{"compound": "Fe2GeSi", "space_group": "Pmn21", "system": "(010) surface, 5.5 Å film", "method": "DFT (PBEsol)", "mean nearest-neighbor separation [Å]": 2.373, "vertical distance between the film's topmost and bottommost nuclei [Å]": 4.864, "min. internuclear distance [Å]": 2.298}